Simulation summary

| Compound | Case | Method | Remark | Activation barrier (from the adsorbed state) [eV] | Transition-state energy (relative to the separated reactants) [eV] | Reverse barrier (from the adsorbed products) [eV] |
|---|---|---|---|---|---|---|
| α-cristobalite SiO2(101) surface with 4.9 single silanol groups/nm² | reaction O-Si(SiCl3)(OH)2* + H2O → O-Si(OH)3* + SiHCl3 (co-reactant's ligand exchange; following O-H* + Si2Cl6 → O-Si(SiCl3)Cl2* + HCl and then O-Si(SiCl3)Cl2* + H2O → O-Si(SiCl3)Cl(OH)* + HCl and then O-Si(SiCl3)Cl(OH)* + H2O → O-Si(SiCl3)(OH)2* + HCl; the grafted Si is bonded to one O of the surface; SiCl3 = trichlorosilyl), 1.63 nm² cell | HSE06-D3(BJ)//r²SCAN+rVV10 with a ωB97M-V cluster correction | r2SCAN+rVV10 missed its lab check on barriers; a higher saddle may lie on the way | 1.10 | 0.34 | 1.97 |